Computed values

monoclinic Ba2InGaO5 (barium indium gallium oxide) in No. 8 by r2SCAN -> conduction-band effective mass 0.35 m_0